Computed values

Calculations on Sn3Pt2Mg [Pn-3m] with r²SCAN yield an enthalpy of formation of -0.65 eV/atom.
With r²SCAN, we obtain for AuNbTaN [Cmcm] an enthalpy of formation of -0.71 eV/atom.
With HSEsol, we obtain for In16PbSe7S16 [P1] an enthalpy of formation of -0.58 eV/atom.
Calculations on CrReO6 [Fm-3m] with r²SCAN yield an enthalpy of formation of -1.59 eV/atom.
With r2SCAN+U, we obtain for Ni8La12O27 [Cm] an enthalpy of formation of -2.83 eV/atom.
With r²SCAN, we obtain for Ir3Si2 [P-3m1] (ISPIN = 1) an enthalpy of formation of -0.68 eV/atom.
With r2SCAN+rVV10, we obtain for Ta10S21 [Pmma] an enthalpy of formation of -1.15 eV/atom.
Calculations on Zr11C10O2 [P-3m1] with r²SCAN yield an enthalpy of formation of -1.32 eV/atom.
Calculations on MgSi4O9 [P-1] with HSE yield an enthalpy of formation of -2.91 eV/atom.
Calculations on Mg32BeV7O40 [P4/m] with r2SCAN+U yield an enthalpy of formation of -2.85 eV/atom.
Calculations on WAs2O7 [C2] with r2SCAN+U yield an enthalpy of formation of -1.60 eV/atom.
Calculations on γ′-AlNi3 with r²SCAN yield an enthalpy of formation of -0.42 eV/atom. As measured, it has a formation enthalpy of -37.5 kcal/mol, or -0.407 eV/atom (L1_2).
With r²SCAN, we obtain for OsW [Pmma] an enthalpy of formation of 0.12 eV/atom.
With r²SCAN, we obtain for NiSi [P4/nmm] an enthalpy of formation of -0.41 eV/atom. As measured, NiSi (Pnma) has a formation enthalpy of -20.6 kcal/mol, or -0.447 eV/atom (298 K).
With r2SCAN+rVV10, we obtain for In11GdGe6Te35Se [P1] an enthalpy of formation of -0.20 eV/atom.
With r2SCAN+U, we obtain for FeNi7O8 [I4/mmm] an enthalpy of formation of -1.25 eV/atom.